| compound | system | functional | energy relative to the unstrained cell [meV/atom] | mean in-plane stress, positive in tension [GPa] |
|---|---|---|---|---|
| tetragonal cesium superoxide | +2% (110) biaxial strain | CHGNet 0.3.0 (machine-learned potential) | 2.202 | 0.617 |